{"compound": "tetragonal SnO2 (P42/mnm) with 3.12% of the O atoms replaced by Se (1.7×10²¹ cm⁻³)", "system": "periodic array of neutral dopants, at the undoped r2SCAN lattice, site symmetry m, no spin-orbit coupling", "method": "TASK on r²SCAN geometries", "remark": "not checked against measurements; another form is close in energy, and other methods may prefer it", "computed mean energy of the Se p level in the gap (above the valence band edge) [eV]": 0.82, "computed bottom of the Se p level in the gap (above the valence band edge) [eV]": 0.78, "computed top of the Se p level in the gap (above the valence band edge) [eV]": 0.85, "filling of the Se p level in the gap [%]": 100, "share on Se of the Se p level in the gap [%]": 46}